When orthorhombic Ti2TaSi6 (C222) is calculated with HSE06 (remark: doubtful: it includes the strain energy of another functional's geometry), the E_f is -0.57 eV/atom.
We ran MS2 on hexagonal BaCuSn (P-6m2) (remark: doubtful: it includes the strain energy of another functional's geometry) and found that its E_f is -0.39 eV/atom.
When cubic CsVN2 (Fd-3m) is calculated with HSE06, the E_f is -0.80 eV/atom.
We ran MS0 on tetragonal Cu2TlGaS4 (I-4) and found that its E_f is -0.38 eV/atom.
When kesterite Cu2CdGeSe4 is calculated with PBEsol+D3, the E_f is -0.30 eV/atom.
When Ga2AlN3 (Cmc21) is calculated with PBEsol+D3 (remark: doubtful: it includes the strain energy of another functional's geometry), the E_f is -1.14 eV/atom.
When NaLi2Se8S (Imm2) is calculated with HSE06, the E_f is -0.37 eV/atom.
We ran HSE06 on tetragonal HfThI8 (I-4m2) and found that its E_f is -1.20 eV/atom.
When ScZrRuFe (F-43m) is calculated with LAK (remark: doubtful: it includes the strain energy of another functional's geometry), the E_f is -0.20 eV/atom.
We ran PET-MAD-S 1.6+D3(BJ) (machine-learned potential) on cinnabar (HgS) (P3_221) and found that its E_f is -0.31 eV/atom. As measured, HgS (P3221) has a formation enthalpy of -58.2 kJ/mol (α (cinnabar), 298 K).
We ran AM05 on orthorhombic La3Zn2Sn2 (Immm) and found that its E_f is -0.57 eV/atom.
We ran vdW-DF-cx on tetragonal HfZrMo2Si2 (I4mm) (remark: doubtful: it includes the strain energy of another functional's geometry) and found that its E_f is -0.64 eV/atom.
We ran PET-OMAD-S+D3(BJ) (machine-learned potential) on monoclinic SrCuInSe3 (P2_1/m) and found that its E_f is -0.92 eV/atom.
When K2AuAs (Cmcm) is calculated with PET-MAD-S 1.6 (machine-learned potential), the E_f is -0.63 eV/atom.
When trigonal SnGe6Si (P3m1) is calculated with HSE06 (remark: doubtful: it includes the strain energy of another functional's geometry), the E_f is 0.06 eV/atom.
When Li4Al3 (Immm) is calculated with r²SCAN, the E_f is -0.10 eV/atom.